baddeleyite (ZrO2), Mg_Zr-N_O complex, charge +2, spin 1/2, on the O site with 3 Zr at a mean 2.09 Å, about C1 symmetry, nucleus: Zr with 7 O at 2.09 to 2.28 Å, 3.31 Å from the atom with the most spin by HSE06 hybrid DFT (remark: the isotropic part lacks core polarization) -> axial ⁹¹Zr hyperfine coupling b (A∥ = a + 2b) -2.80 MHz